Simulation summary

Calculations on Y3PdZn3Si2 (P-62m) with r²SCAN yield a volume of 19.2 Å³ per atom.

With GGA-PBEsol, we obtain for triclinic PbB2ZrSO5 (#1) a volume of 13.8 Å³ per atom.